First-principles data

Crystal	Space group	Theory	Elastic constant C44 [GPa]	Poisson's ratio (Hill average)	Longitudinal speed of sound in a polycrystal [km/s]	Transverse speed of sound in a polycrystal [km/s]	Elastic Debye temperature [K]
zinc aluminum bismuth oxide Zn2AlBiO6	R3, #146	SevenNet-l3i5 (machine-learned potential)	61.21	0.319	6.101	3.145	469.3